When Co3Mn [No. 221] is calculated with r2SCAN meta-GGA, the mass density is 8.195 g/cm3, the avg. NN distance rNN is 2.551 Å, the cell length a is 3.608 Å and the mean bond length between the Co site and its 12 nearest neighbours is 2.551 Å.